Relaxed structures from a DFT study of the gas-phase protolysis BBr3 + H2O2 → BBr2OOH + HBr

They can include metastable forms and fragments. Learned potentials proposed many of the starting structures.

A free molecule (1 B, 2 Br, 1 H and 2 O atoms, singlet), relaxed in ωB97X-D3(BJ):
6
pbc="F F F"
O 1.257 0.19 -0.862
H 1.589 1.017 -1.245
O 0.098 0.698 -0.201
B -0.617 -0.247 0.455
Br -2.164 0.428 1.343
Br -0.163 -2.086 0.51

The reactants' complex (1 B, 3 Br, 2 H and 2 O atoms, singlet), relaxed in ωB97X-D3(BJ):
8
pbc="F F F"
Br -1.683 1.469 0.819
B -0.264 0.144 0.795
Br -0.495 -1.423 1.955
Br 1.571 0.918 0.863
O 0.154 0.166 -1.776
H 0.854 0.71 -1.337
O -0.339 -0.584 -0.677
H 0.202 -1.399 -0.643
